Within r2SCAN, orthorhombic tantalum(V) nitride is found to have a hole Fröhlich polaron binding energy of 69 meV and a Fröhlich polaron binding energy Ep (electron) of 71 meV.
Within r2SCAN, distorted antiperovskite Ca3AsN is found to have a hole Fröhlich polaron binding energy of 48 meV and a Fröhlich polaron binding energy Ep (electron) of 46 meV.
luzonite Ga3AlAs4 (P-43m) was studied in r2SCAN, where its hole Fröhlich polaron binding energy equals 7 meV and its Fröhlich polaron binding energy Ep (electron) equals 3 meV.
Within r2SCAN, half-Heusler CdLiAs (F-43m) is found to have a hole Fröhlich polaron binding energy of 13 meV and a Fröhlich polaron binding energy Ep (electron) of 4 meV.
Within r2SCAN, orthorhombic Ga2BaSe4 (Cccm) is found to have a hole Fröhlich polaron binding energy of 44 meV and a Fröhlich polaron binding energy Ep (electron) of 25 meV.
Within r2SCAN, 2-manganese tetraphosphide (P-1) is found to have a hole Fröhlich polaron binding energy of 13 meV and a Fröhlich polaron binding energy Ep (electron) of 13 meV.
Within r2SCAN, orthorhombic ZnGeAsP (I212121) is found to have a hole Fröhlich polaron binding energy of 5 meV and a Fröhlich polaron binding energy Ep (electron) of 4 meV.
Within r2SCAN, Ag2ZnSnS4 (I-4) is found to have a hole Fröhlich polaron binding energy of 24 meV and a Fröhlich polaron binding energy Ep (electron) of 12 meV.
orthorhombic cadmium sulphate (Cmcm) was studied in r2SCAN, where its hole Fröhlich polaron binding energy equals 255 meV and its Fröhlich polaron binding energy Ep (electron) equals 132 meV.
Within r2SCAN, monoclinic Ga2S3 (Cc) is found to have a hole Fröhlich polaron binding energy of 70 meV and a Fröhlich polaron binding energy Ep (electron) of 28 meV.
Within r2SCAN, chalcopyrite cadmium silicon arsenide is found to have a hole Fröhlich polaron binding energy of 5 meV and a Fröhlich polaron binding energy Ep (electron) of 3 meV.
monoclinic Ti2PbO6 (C2/m) was studied in r2SCAN, where its hole Fröhlich polaron binding energy equals 213 meV and its Fröhlich polaron binding energy Ep (electron) equals 108 meV.